aqueous conversion of [Hg(C3H4N2)2(H2O)2]²⁺ (distorted seesaw, singlet, ligand bound by 2 ring N, protonated at ring N ×2) to [Hg(C3H4N2)2(H2O)]²⁺ (T-shaped, singlet, ligand bound by 2 ring N, protonated at ring N ×2), balanced by liquid water; ligand, in any protonation state: pyrazole; r²SCAN-D4/SMD//B3LYP-D4 with no outer waters (remark: not checked against measurements); standard Gibbs energy change at 25 °C 4.9 kJ/mol
aqueous conversion of [TiCl(OH)2(H2O)3] (octahedral, doublet) to [TiCl(OH)2(H2O)2] (trigonal bipyramidal, doublet), water gained or lost referenced to the liquid; LC-ωPBE-D3(BJ)/SMD//B3LYP-D4 with no outer waters (remark: not checked against measurements); standard Gibbs energy change at 25 °C -3.7 kJ/mol
aqueous conversion of [As(H2PO4)2(OH)] (trigonal pyramidal, singlet, ligand bound by 2 phosphoryl O, protonated at phosphoryl O ×4) to [As(H2PO4)2(OH)(H2O)] (seesaw, singlet, ligand bound by 2 phosphoryl O, protonated at phosphoryl O ×4), balanced by liquid water; ligand, in any protonation state: phosphate; PBE0-D3(BJ)/SMD//B3LYP-D4 with no outer waters (remark: not checked against measurements); standard Gibbs energy change at 25 °C 18.2 kJ/mol
aqueous conversion of [Zn(C3H4N2)2(OH)(H2O)2]⁺ (trigonal bipyramidal, singlet, ligand bound by 2 ring N, protonated at ring N ×2) to [Zn(C3H4N2)2(OH)(H2O)]⁺ (tetrahedral, singlet, ligand bound by 2 ring N, protonated at ring N ×2), balanced by liquid water; ligand, in any protonation state: pyrazole; r²SCAN-D4/SMD//B3LYP-D4 with no outer waters (remark: not checked against measurements); standard Gibbs energy change at 25 °C -4.3 kJ/mol
aqueous conversion of [Ge(C6H4O2)2(OH)(H2O)]⁻ (octahedral, singlet, ligand bound by 4 phenolic O) to [Ge(C6H4O2)2(OH)]⁻ (trigonal bipyramidal, singlet, ligand bound by 4 phenolic O), balanced by liquid water; ligand, in any protonation state: catecholate; LC-ωPBE-D3(BJ)/SMD//B3LYP-D4 with no outer waters (remark: not checked against measurements); standard Gibbs energy change at 25 °C -27.2 kJ/mol
the aqueous conversion of [Hf(C6H4NO2)(OH)3(H2O)2] (capped octahedral, singlet, ligand bound by 1 carboxyl O and 1 ring N) to [Hf(C6H4NO2)(OH)3(H2O)] (octahedral, singlet, ligand bound by 1 carboxyl O and 1 ring N), balanced by liquid water; ligand, in any protonation state: picolinate; r²SCAN-D4/SMD//B3LYP-D4 with no outer waters (remark: not checked against measurements); standard Gibbs energy change at 25 °C -16.8 kJ/mol
aqueous conversion of [WO2(C9H6NO)(OH)2]⁻ (distorted octahedral, singlet, ligand bound by 1 phenolic O and 1 ring N) to [WO3(C9H6NO)]⁻ (trigonal bipyramidal, singlet, ligand bound by 1 phenolic O and 1 ring N), balanced by liquid water; ligand, in any protonation state: 8-hydroxyquinolinate; ωB97M-V/SMD//B3LYP-D4 with no outer waters (remark: not checked against measurements); standard Gibbs energy change at 25 °C 8.3 kJ/mol
aqueous conversion of [Zr(C4H3O6)(OH)2(H2O)2]⁻ (distorted pentagonal bipyramidal, singlet, ligand bound by 1 alcohol O, 1 alcohol OH and 1 carboxyl O, protonated at coordinated alcohol O) to [Zr(C4H4O6)(OH)3(H2O)2]⁻ (octahedral, singlet, ligand bound by 1 carboxyl O, protonated at alcohol O ×2), balanced by liquid water; ligand, in any protonation state: L-tartrate; r²SCAN-D4/SMD//B3LYP-D4 with no outer waters (remark: not checked against measurements); standard Gibbs energy change at 25 °C -1.0 kJ/mol